Calculations on the neutral Cd_P defect (next to 1 Ag, 3 Cd and 3 La) in LaAgCdP2 [P3m1] (30-atom host supercell) with DFT (r2SCAN) yield an average outward movement of the atoms coordinating the defect site of 0.120 angstrom and a max. displacement of host atoms of 0.260 angstrom.